Formula; Symmetry; System; Theory; Remark; Distance from S to Ge (the 4 nearest Ge) [Å]
diamond-cubic Ge; Fd-3m, #227; S substitutional (S_Ge), charge +2; DFT (PBEsol); from a small supercell, whose images affect the defect strongly; 2.53